DFT results

formula & symmetry & case & functional & remark & result \\
\hline
TiNbO4 & I-4m2 & +2% uniaxial strain along [001], other dimensions held & PBEsol & - & lowest zone-center optical phonon frequency (negative if imaginary) 114.0 cm-1 \\
Rh5Sn3 & Cmmm & - & r²SCAN & - & lowest zone-center optical phonon frequency (negative if imaginary) 68.45 cm-1 \\
La$_6$MnZnN$_2$ & I4/mmm & +2.4% biaxial strain in the (110) plane, other dimensions held & PBEsol & - & lowest zone-center optical phonon frequency (negative if imaginary) 38.37 cm-1 \\
Ti4IrAu & P4/mmm & - & PET-OMat-S (machine-learned potential) & - & lowest zone-center optical phonon frequency (negative if imaginary) 66.51 cm-1 \\
CuO & P4$_2$/mmc & +4.5% biaxial strain in the (100) plane & r²SCAN & doubtful & lowest zone-center optical phonon frequency (negative if imaginary) 168.1 cm-1 \\
GaAlBiSb & Cc & - & SOGGA & - & lowest zone-center optical phonon frequency (negative if imaginary) 37.53 cm-1 \\
ScRuCo$_2$C & P4/mmm & +2% biaxial strain in the (001) plane, other dimensions held & HSE06 & doubtful & lowest zone-center optical phonon frequency (negative if imaginary) 154.3 cm-1 \\
ordered Zr$_{0.5}$Ti$_{0.5}$Te$_2$ & P2/m & - & BEEF-vdW & - & lowest zone-center optical phonon frequency (negative if imaginary) 48.97 cm-1 \\
In$_2$GaP$_2$As & P3m1 & - & r²SCAN & - & lowest zone-center optical phonon frequency (negative if imaginary) 46.93 cm-1; orientation-averaged phonon thermal conductivity at room temperature 22.92 W/mK; lattice thermal conductivity perpendicular to the c axis at room temperature 23.04 W/mK; c-axis κ$_{lat}$ at room temperature 22.67 W/mK; isotopically pure lattice thermal conductivity κ$_{pure}$ at room temperature, averaged over x, y and z 23.08 W/mK \\
Mg6SSe2Te3 & Pm & -2.4% biaxial strain in the (100) plane & PBEsol & - & lowest zone-center optical phonon frequency (negative if imaginary) 32.11 cm-1; average electronic part of the relative permittivity 5.260; zero-frequency electronic refractive index (directional average) 2.293 \\
GeSi$_6$C & P3m1 & +1% biaxial strain in the (0001) plane & PBEsol & - & lowest zone-center optical phonon frequency (negative if imaginary) 62.15 cm-1 \\
ordered InP$_{0.75}$As$_{0.25}$ & Amm2 & - & r²SCAN & - & lowest zone-center optical phonon frequency (negative if imaginary) 48.68 cm-1; orientation-averaged phonon thermal conductivity at room temperature 39.30 W/mK; isotopically pure lattice thermal conductivity κ$_{pure}$ at room temperature, averaged over x, y and z 39.47 W/mK \\
ordered Ga$_{0.4}$Al$_{0.6}$N & R3m & -1.2% biaxial strain in the (0001) plane & r²SCAN & - & lowest zone-center optical phonon frequency (negative if imaginary) 98.47 cm-1; orientation-averaged phonon thermal conductivity at room temperature 147.2 W/mK; lattice thermal conductivity perpendicular to the c axis at room temperature 178.3 W/mK; isotopically pure lattice thermal conductivity κ$_{pure}$ at room temperature, averaged over x, y and z 158.5 W/mK \\
HfRuRhGa & F-43m & - & PET-OMat-S (machine-learned potential) & - & lowest zone-center optical phonon frequency (negative if imaginary) 166.1 cm-1 \\
TeBr$_3$ & Cm & at 0.5 GPa & rVV10 & - & lowest zone-center optical phonon frequency (negative if imaginary) 34.50 cm-1 \\
Cs$_2$CdGeS$_4$ & I-4 & - & MACE-MPA-0 (machine-learned potential) & - & lowest zone-center optical phonon frequency (negative if imaginary) 38.02 cm-1 \\